DFT results

compound	case	theory	remark	contact hyperfine parameter for O-17 [MHz]	oxygen-17 principal hyperfine parameter A of smallest magnitude [MHz]	principal value of A(¹⁷O) with the second-largest magnitude [MHz]	largest-magnitude ¹⁷O A-tensor principal component [MHz]
amorphous In-Ga oxide (In:Ga = 1:2)	O atom (neighbours Ga at 1.91 Å (which has 4 O), Ga at 1.96 Å (5 O), In at 2.15 Å (4 O); 5.92 Å from the defect) at an O vacancy holding one H (charge 0; as H on metal; the missing O was bonded to 3 Ga; nearest metals Ga at 1.6 Å, Ga at 2.2 Å, Ga at 2.6 Å, Ga at 2.8 Å and Ga at 3.1 Å)	DFT-r2SCAN	not checked against measurements; a learned potential made the glass; this form is never the stable one in HSE06	-51.8	-38.1	-38.5	-78.6
underdense amorphous InGaZnO$_{4}$ of density 4.75 g/cm³	O atom (neighbours Zn at 1.92 Å (which has 4 O), In at 2.12 Å (4 O), In at 2.31 Å (4 O), In at 2.32 Å (6 O); 3.49 Å from the defect) at an O vacancy holding one H (charge 0; as H on metal; the missing O was bonded to 3 In; nearest metals In at 2.3 Å, In at 2.3 Å, In at 3.0 Å, Zn at 3.2 Å and Ga at 3.2 Å)	DFT-r2SCAN	not checked against measurements; a learned potential made the glass; this form is never the stable one in HSE06	-108	-92.0	-92.0	-141